DFT results

Q: What does DFT-r2SCAN give for CuMgPtSn in #216?
A: The formation enthalpy is -0.39 eV atom⁻¹.

Task: estimate the DFT-PBEsol result for AgAlCu in #187.
Answer: bulk modulus B 124 GPa

Task: estimate the HSE06+D3(BJ) result for ZnCdAl2Cl8 in P1.
Answer: lowest zone-centre optic mode frequency (negative when imaginary) 35.72 cm^-1

Q: What does DFT-PBEsol give for Br4CsMgRb in #107?
A: The εs is 8.5.

Task: estimate the PBEsol+DMFT result for Ni3Sn-type InTi3.
Answer: largest local d moment surviving at long times in the paramagnet 0.238 μ_B, highest instantaneous on-site magnetic moment of the d electrons 1.693 μ_B and QP mass enhancement 1.301

Q: What does vdW-DF give for BrINiSe6 in #1?
A: The formation enthalpy is -0.17 eV atom⁻¹.

Q: What does MACE-MPA-0 (machine-learned potential) give for CaCdSe5Zn3 in #44?
A: The formation enthalpy is -0.88 eV atom⁻¹.

Q: What does SG4 give for WC-type BRu?
A: The near-Fermi-level density of states (DOS, window half-width ≈ 0.2 eV) is 0.267 states/eV per atom and the mean Fermi velocity ⟨vF⟩ is 6.775 10⁵ m/s.